Calculations on loss of O⁻ from gaseous TeO₂F₂⁻ to give TeOF₂ with ωB97M-V//ωB97X-D3(BJ) (remark: not checked against measurements; unsure, as CCSD(T) disagrees) yield a fragmentation energy at 0 K of 3.63 eV.
With r²SCAN+rVV10, we obtain for butanal adsorbed on amorphous SiO2 with 4.1 OH per nm² (1.45 nm² cell) (remark: one patch of a glass that a learned potential made; the slab has a lower form) a Δμ per cell on adsorption (positive for positive end outward) of -0.16 e Å, a zero-point energy correction to the adsorption energy of 0.07 eV and a ΔS_ads^harm at 250 °C, 1 bar of -187 J/(mol K).
Calculations on Sb-substituted polar orthorhombic HfO₂ with Sb on 18.8% of cation sites and 4.69% of the O sites vacant to compensate it (unstressed, one Hf₂₆Sb₆O₆₁ SQS, uniform polarization inversion, polar → tetragonal → reversed polar) with r²SCAN+rVV10 (remark: not checked against measurements; the tetragonal structure is distorted; the reversed state isn't stable) yield an activation energy to reach the tetragonal phase of 50.4 meV per formula unit.
Calculations on the reaction N-H* + Hf(NMe2)4 → N-Hf(NMe2)3* + HNMe2 (Hf(NMe2)4 = tetrakis(dimethylamido)hafnium) at a full inhibitor layer of 2,2,6,6-tetramethyl-3,5-heptanedione (enol) (bound by Hthd + NH2* → C11H19O2* + NH3; 1.7 per nm²) on NH₂/NH-terminated amorphous Si₃N₄ (4.3 NH₂/nm², 4.3 NH/nm²) (supercell area of 1.16 nm²) with optB88-vdW//r²SCAN+rVV10 (remark: not checked against measurements; from a constrained structure, not a true saddle; its edge-sharing tetrahedra may be unusually reactive; one patch of a glass that a learned potential made; the slab has a lower form) yield an energy of the transition state with respect to the separated reactants of 5.46 eV, an energy barrier with respect to the adsorbed state of 6.39 eV and a ΔE_TS, inhibited minus uninhibited surface, each at its best site of 6.40 eV.
Calculations on NH₂ adlayer on the Al/Co-terminated CoAl(110) surface (A = 0.91 nm²) with RPBE//rev-vdW-DF2 (remark: not checked against measurements; the program warned about an electronic state) yield a ΔE_f per adsorbate at 6.6 nm^-2 vs. NH₃(g) and H₂(g), mean of -0.01 eV.
With rev-vdW-DF2, we obtain for the reaction Si2Cl6* → SiCl2SiCl3* + Cl* on Si-terminated NiSi2(111) (remark: not checked against measurements) a ΔE_rxn (species adsorbed separately) of -1.06 eV.
Calculations on the reaction Cl(g) + H* → HCl(g) (abstraction by a radical) at a surface Ge atom on H-covered Ge(111) (1.25 nm² cell) with rev-vdW-DF2//r²SCAN+rVV10 (remark: r2SCAN+rVV10 missed its lab check on barriers) yield an activation energy with respect to the adsorbed reactant of 0.34 eV, an E_TS − E(separated reactants) of -1.54 eV and a barrier for the back reaction of the adsorbed products of 0.53 eV.
Calculations on zinc blende GaN co-doped with 16.7% Mg and 16.7% Hf on the cation sites (zero external stress, random alloy modelled by one Ga₃₂Mg₈Hf₈N₄₈ SQS) with DFT (r2SCAN) (remark: not checked against measurements) yield a cell length a of 4.607 Å.
Calculations on the Cᵢ–As_Si complex in silicon-I (charge 0, spin 1/2, about Cs symmetry, nucleus: Si with 4 Si at 2.32 to 2.36 Å, 3.32 Å from the atom with the most spin, mean of 2 alike) with hybrid DFT (HSE06) (remark: sensitive to the k-mesh; the isotropic part lacks core polarization) yield a ²⁹Si Fermi contact term of -28.6 MHz and an axial component b of the ²⁹Si hyperfine tensor (A∥ = a + 2b) of -4.61 MHz.
Calculations on interstitial O in TiSi (Pnma) (most stable site, O next to 1 Si and 3 Ti) with DFT (r2SCAN) (remark: rough, from a coarse k-mesh) yield an Ω_rel of 10.1 Å³.
Calculations on SnO⁺ formation from gas-phase SnOF (e⁻ + SnOF → SnO⁺ + F + 2e⁻) with B2GP-PLYP-D3(BJ)//ωB97X-D3(BJ) (remark: not checked against measurements) yield a thermochemical reaction threshold ΔE(0 K) of 12.53 eV.
With PBEsol with a finer k-mesh on r²SCAN+rVV10 geometries, we obtain for a short-circuited TiN(111)/AlN(0001)/TiN(111) capacitor with a wurtzite film and Ti-terminated electrodes (16 cation layers thick, rock-salt TiN strained to match the film, abrupt interfaces, single domain) (remark: the same calculation in HSE06 missed its lab check; sensitive to spin) a Schottky barrier for electrons Φ_Bn (P away from the contact) of 1.81 eV, an n-type SBH (polarization into the interface) of 2.10 eV, a p-type Schottky barrier with polarisation pointing away from the interface of 2.41 eV and a p-type Schottky barrier with polarisation pointing towards the interface of 2.13 eV.
Calculations on an In atom (with a share of the trapped electrons; neighbours O at 2.27, 2.27, 2.29 and 2.40 Å; nearest metal Zn at 2.68 Å; 1.6 Å from the defect) at an O vacancy (charge 0; the missing O was bonded to 1 In and 3 Zn; nearest metals Zn at 1.6 Å, In at 1.6 Å, Zn at 2.3 Å, Zn at 3.0 Å and Zn at 3.1 Å) in InGaZnO₄ (amorphous, low density, 4.75 g/cm³) with LAK ΔSCF on r²SCAN geometries (remark: not checked against measurements; a learned potential made the glass; includes a lasting rearrangement of the glass) yield an E_B(In 3d) − ⟨E_B(In 3d, defect-free film)⟩ of -0.10 eV.
Calculations on the reaction La-O + H2O → La-OH + H-O of one molecule with one La-O bond in amorphous La2Si2O7 (at one 2.64 Å bond picked as typical, with the attacked La bonded to 8 O, and the leaving O to 1 Si and 3 La at angles of 94°, 98° and 113° to the bond, at the transition state) with r²SCAN+rVV10 (remark: a learned potential made the glass; other bonds change too; the attacked bond doesn't fully break; a higher saddle may lie on the way) yield an imaginary frequency (rest of the glass fixed) of 138 cm⁻¹, a La···O separation of the attacked centre and the leaving atom of 2.77 Å, a r(La_attacked–O_molecule) of 2.42 Å, an internuclear distance r from the transferred H to the O of the attacking molecule of 2.14 Å and a distance d(O–H) between the leaving and transferred atoms of 0.98 Å.
Calculations on an In atom (neighbours O at 2.09, 2.10, 2.12, 2.16 and 2.22 Å; nearest metal Zn at 3.12 Å; 2.29 Å from the defect) at an O vacancy (charge +2; the missing O was bonded to 4 In; nearest metals In at 2.3 Å, In at 2.3 Å, In at 2.5 Å, In at 2.6 Å and Ga at 3.7 Å) in amorphous In-Ga-Zn-O (In:Ga:Zn = 4:1:1) with LAK on r²SCAN geometries (remark: such values missed their lab check, which had only other elements; a learned potential made the glass) yield a ¹¹⁵In C_Q of 345 MHz and an electric field gradient asymmetry parameter of 0.39.
With LAK on r²SCAN geometries, we obtain for an O atom (bonded to 1 In and 3 Zn; 2.92 Å from the defect) at an O vacancy holding one H (charge +1; as H on metal; the missing O was bonded to 1 In, 1 Ga and 2 Zn; nearest metals Ga at 1.8 Å, Zn at 2.0 Å, Zn at 2.4 Å, In at 2.6 Å and Zn at 3.5 Å) in amorphous In-Ga-Zn-O (In:Ga:Zn = 2:1:3) (remark: such values missed their lab check; a learned potential made the glass) a ¹⁷O NMR quadrupolar coupling parameter C_Q of -1.79 MHz.
With ωB97X-D3(BJ), we obtain for gaseous MoO2Cl(NMe2) (name: chloro(dimethylamido)dioxomolybdenum) a centre-to-ligand Mo–O distance of 1.675 Å, a Mo-Cl internuclear distance of 2.279 Å, a Mo-N internuclear distance of 1.895 Å, a Cl–Mo–N angle of 108 deg, a Cl–Mo–O angle of 110 deg and a N–Mo–O angle of 108 deg.
With hybrid DFT (HSE06), we obtain for Hᵢ in monoclinic zirconium dioxide (defect charge of +1) a distance between H and its nearest O neighbour of 0.91 Å, a k_stretch(H–O) for the nearest O of 44.3 eV/Å², a d(H–O) for the 2nd closest O atom of 2.01 Å, a radial H–O force constant k_r (2nd closest neighbouring O atom) of -0.9 eV/Å², an interatomic distance r(H–O) to the 3rd closest O atom of 2.26 Å and a spring constant for stretching between hydrogen and the 3rd closest oxygen atom of -0.6 eV/Å².
With DD-PBE0 on HSE06 geometries, we obtain for the Si_Hf–C_O complex in monoclinic hafnia (charge +1, spin 1/2, on the O site with 4 Hf at a mean 2.20 Å, about C1 symmetry, nucleus: O with 3 Hf at 2.01 to 2.13 Å, 3.13 Å from the atom with the most spin) (remark: this charge is never the stable one) an isotropic part of the ¹⁷O hyperfine tensor of -3.47 MHz, an anisotropic part b of the ¹⁷O hyperfine interaction (A∥ = a_iso + 2b) of -1.93 MHz, an oxygen-17 quadrupole coupling constant (QCC) of 0.62 MHz and an atomic spin population (Voronoi partitioning) of 0.014 electrons.
Calculations on the reaction MoOCl4* → MoCl4* + O* on Mo(321) precovered with 10.8 H per nm² (1.11 nm² cell) with RPBE//rev-vdW-DF2 (remark: it may split as it lands; the barrier may be too high, as the path starts above the reactants' lowest state; the layer rearranges into a higher form than its reference, and a lower one may exist; further bonds break past the saddle) yield a forward barrier E_a,fwd, referenced to the adsorbed reactant of 0.35 eV.
With ωB97M-V//ωB97X-D3(BJ), we obtain for gaseous SiCl3I (name: trichloroiodosilane) an I 5p character of the vertically ionized orbital of 90 %, a Cl 3p character of the vertically ionized orbital of 9 % and a root-mean-square orbital radius r_rms of the electron removed by vertical ionization of 1.7 Å.
Calculations on C at the Σ13 (314̄0)[0001] symmetric tilt grain boundary in hcp Ru (lowest-energy interstitial site, one solute atom per 0.83 nm²) with DFT (r2SCAN) (remark: this method missed its lab check) yield an E_seg relative to an interstitial site in bulk Ru (negative if bound) of -1.23 eV.
Calculations on an isolated neutral Ba–Pb atom pair (lowest state found, head-on (180° c.m. scattering), c.m. energies) with scalar-relativistic ωB97M-V (remark: not checked against measurements; lacks spin-orbit coupling, which matters here) yield a distance of closest approach at 1 eV of 2.457 Å, a distance of closest approach at 3 eV of 2.252 Å, a distance of closest approach at 10 eV of 1.973 Å, a distance of closest approach at 30 eV of 1.677 Å and a distance of closest approach at 100 eV of 1.341 Å.
Calculations on SiH₂Cl₂* -> SiHCl₂* + H* on IrSi(011) with Si termination, in the b < a < c setting with rev-vdW-DF2 yield a transition-state Si–H bond length for the bond being broken of 1.57 Å, a TS imaginary mode frequency with a frozen slab (absolute value) of 91 cm⁻¹, a net Bader charge of the adsorbate at the transition state of -0.01 e and a zero-point energy correction to the forward activation energy of -0.02 eV.
Calculations on TaBe3 (R-3m) (r2SCAN structure) with r²SCAN+SOC + Boltzmann transport with a constant mean free path (remark: not checked against measurements) yield an orbital MR (B ⊥ I, Bλ = 100 T nm, three-axis average) of 1.5 %, an orbital MR (B ⊥ I, Bλ = 1000 T nm, three-axis average) of 51 %, an orbital Δρ/ρ (B ∥ I, three-axis average, Bℓ = 100 T nm) of 0.92 % and an orbital Δρ/ρ (B ∥ I, three-axis average, Bℓ = 1000 T nm) of 26 %.
Calculations on the reaction TiF3* → TiF2* + F* on Si-terminated C54-TiSi2(111) with RPBE//rev-vdW-DF2 (remark: this method puts whole depositions too far uphill) yield a ΔE_rxn (species adsorbed separately) of 0.28 eV.
With BEEF-vdW on rev-vdW-DF2 geometries, we obtain for an ordered monolayer of the alkyne C20H38 (R-C≡CH → RCC* + ½ H2, R = octadecyl) on bare Au(111) (5.49 molecules per nm², 2 per cell) (remark: not checked against measurements; without the herringbone reconstruction) a reaction energy per molecule relative to the uncoated surface and gas-phase molecules (negative = favorable) of -0.45 eV and a surface work function prior to functionalisation of 5.37 eV.
Calculations on gaseous CoH(CO)3 (name: tricarbonylhydridocobalt) with r²SCAN-D4//ωB97X-D3(BJ) (remark: not checked against measurements; the double hybrid and the other functionals disagree) yield a vertical IE of 7.98 eV, an IP_ad of 7.96 eV, an adiabatic electron affinity (AEA) of 2.13 eV and an anion vertical detachment energy of 2.62 eV.
With DFT (PBEsol), we obtain for polar orthorhombic (Pca21) HfO2 with Ga on 12.5% of the cation sites and Nb on 12.5% of the cation sites (stress-free, one quasi-random Hf24Ga4Nb4O64 cell, single domain, axis 1 the long one and 3 along the polarization as counted from fluorite) (remark: not checked against measurements; functionals disagree widely) a piezoelectric stress coefficient e33 of -1.75 C m⁻².
Calculations on yttrium and phosphorus co-doped Hf₀.₅Zr₀.₅O₂, monoclinic P21/c polymorph, 9.38% and 9.38% of cation sites respectively (zero external stress, random alloy modelled by one Hf₁₃Zr₁₃Y₃P₃O₆₄ SQS) with r²SCAN+rVV10 (remark: a more distorted form of the stress-free monoclinic phase is lower) yield a crystal density of 7.246 g/cc and an effective polar phonon frequency of 338 cm⁻¹.
Calculations on the gas-phase abstraction Ru(cymene)(chd) + H → Ru(cyclo[CH2CHCHCHCHCH])(cymene) + H2 (chd: 1,3-cyclohexadiene, cymene: p-cymene) with ωB97M-V//ωB97X-D3(BJ) (remark: this method missed its lab check on activation energies) yield a H(TS) − H(separated reactants) at 298 K on the doublet (S = 1/2) surface of 11.7 kJ/mol.
Calculations on the gas-phase dissociation PGMEA → CH3CHOC(O)CH3 + CH2OMe (parent molecule: 1-methoxy-2-propyl acetate) with PBE0-D3(BJ)//ωB97X-D3(BJ) (remark: not checked against measurements) yield a bond cleavage energy at 0 K of 3.38 eV.